Computed values

Mg14CdZnO16 (P4/mmm); strained cells' levels (r²SCAN, without spin-orbit coupling); electron deformation potential 7.0 eV
Er₅As₄Se (Immm, no. 71); anisotropic Eliashberg theory in r²SCAN; superconducting transition temperature from anisotropic Eliashberg theory in r2SCAN, including any correction for spin-orbit coupling 0.0 K
thallium magnesium tin telluride Tl₂MgSnTe₄ (I4̄2m, no. 121); r²SCAN+rVV10; mean atomic volume 32.6 A^3/atom
rubidium nickel phosphide Rb₂NiP₂ (Cmcm, no. 63); Boltzmann equation in r²SCAN+rVV10; off-diagonal share of the lattice thermal conductivity at 300 K from r2SCAN Boltzmann transport 7.00 %; lattice thermal conductivity anisotropy ratio κ_max/κ_min at 300 K (BTE, r2SCAN) 1.93; lattice thermal conductivity along the least conductive direction at 300 K (BTE, r2SCAN) 0.95 W m⁻¹ K⁻¹; r2SCAN BTE mode-averaged phonon linewidth normalized by frequency at 300 K 2.40 %; average lattice thermal conductivity at 300 K (r2SCAN+rVV10) 1.32 W m⁻¹ K⁻¹
β-tin tetraborate, temperature: 300; HSE06; maximum directional lattice thermal conductivity κ_lat at T = 300 K (BTE with HSE06 force constants) 8.03 W m⁻¹ K⁻¹; average lattice thermal conductivity without isotope scattering at 300 K from the Boltzmann transport equation using HSE06 6.97 W m⁻¹ K⁻¹; 4ph share of the total scattering rate of heat-carrying phonons at 300 K (HSE06 phonon BTE) 8.0 %; Λ_50 at 300 K (phonon BTE, HSE06) 6.9 nm; lattice thermal conductivity κ_a at 300 K (Boltzmann transport, HSE06 hybrid functional) 4.25 W m⁻¹ K⁻¹; HSE06-BTE κ_l ∥ b at 300 K 8.03 W m⁻¹ K⁻¹
YCu4Si2 (Cmmm); r2SCAN; formation energy from the elements -0.42 eV per atom
intermetallic HfBi (Cmcm, no. 63); vdW-DF-cx; crystallographic density D_x 13.41 g/cm^3; E_hull (compound itself excluded from the hull) -12 meV atom⁻¹; N(E_F) 0.50 per eV per atom
thallium indium disulfide-III; r2SCAN; formation energy from the elements -0.70 eV per atom